DFT results

crystal, space group, case, method, result
Mg5VRh6, Cmmm, -, r2SCAN, enthalpy of formation -0.5 eV atom⁻¹
CaCr3(P2O7)2, "P21/c, monoclinic", -, r2SCAN+U, volumetric mass density 3.39 g/cc; E_compound − E_competing phases 62 meV/atom
Hf6Zr3N, Cmc21, (130) surface, r2SCAN, work function Φ 3.1 eV
Zr3Ti3N, "Fd-3m, cubic", -, r2SCAN, "signed spin polarisation of the current (majority +, minority −) -8 %; lowest intraband plasma frequency over all polarization directions 1.52 eV; plasma frequency maximized over polarization directions 1.52 eV; resistivity–mean free path product 36.3 10⁻¹⁶ Ω m²; resistivity times electron mean free path along the axis where the product is smallest 36.3 10⁻¹⁶ Ω m²; ρλ along the worst axis 36.3 10⁻¹⁶ Ω m²"